silanol-terminated SiO2(101) in the α-cristobalite structure, α_OH = 4.9 OH/nm² (single silanols only), reaction O-H* + Sn(NMe2)4 → O-Sn(NMe2)3* + HNMe2 (first ligand exchange), 1.63 nm² slab cell / ωB97M-V//r²SCAN+rVV10 (remark: not checked against measurements) / precursor-state adsorption energy before reaction (negative = bound): -1.31 eV / ΔE_rxn from the separated reactants to the separated products: -1.40 eV / energy change from separated reactants to products still adsorbed on the surface: -2.05 eV / energy cost of desorbing the gaseous product from the surface: 0.65 eV